RbGaO2 (space group No. 122) | r2SCAN, of the electrons alone, at long wavelengths | optical refractive index: 1.745 | birefringence magnitude: 0.025
Ca2WO5 (space group No. 33) | r2SCAN, of the electrons alone, at long wavelengths | optical refractive index: 2.024 | birefringence magnitude: 0.080
Rb2NaLu3F12 (space group No. 11) | r2SCAN, of the electrons alone, at long wavelengths | optical refractive index: 1.418 | birefringence magnitude: 0.010
LiCa2SiN3 (space group No. 15) | r2SCAN, of the electrons alone, at long wavelengths | optical refractive index: 2.184 | birefringence magnitude: 0.067
ordered K0.5Na0.5N3 (space group No. 125) | r2SCAN, of the electrons alone, at long wavelengths | optical refractive index: 1.608 | birefringence magnitude: 0.253
KAcO2 (space group No. 166) | r2SCAN, of the electrons alone, at long wavelengths | optical refractive index: 1.835 | birefringence magnitude: 0.166
Na2PdAs2 (space group No. 63) | r2SCAN, of the electrons alone, at long wavelengths | optical refractive index: 3.528 | birefringence magnitude: 0.930
LiAlO2 (space group No. 129) | r2SCAN, of the electrons alone | optical refractive index: 1.627 | birefringence magnitude: 0.019 [lab value: LiAlO2 (phase not stated): refractive index 1.6223 (at 589 nm, middle principal value)]
LiLaCdSb2 (space group No. 156) | r2SCAN, of the electrons alone, at long wavelengths | optical refractive index: 3.718 | birefringence magnitude: 0.032
OsSbAs (space group No. 31) | r2SCAN, of the electrons alone | optical refractive index: 4.310 | birefringence magnitude: 0.639
Cs2UO4 (space group No. 139) | r2SCAN, of the electrons alone, at long wavelengths | optical refractive index: 1.950 | birefringence magnitude: 0.204